First-principles data

When the Mg–H complex (Mg_Ga–H_i) in zinc-blende gallium monoarsenide (space group F-43m) (-1 charge state, S = 1/2, symmetry close to Cs) is calculated with HSE (remark: this charge is never the stable one; not fully relaxed), the sum of As atomic spin populations is 0.36 electrons, the sum of Ga atomic spin populations is 0.38 electrons, the sum of H atomic spin populations is 0.23 electrons and the sum of Mg atomic spin populations is 0.03 electrons.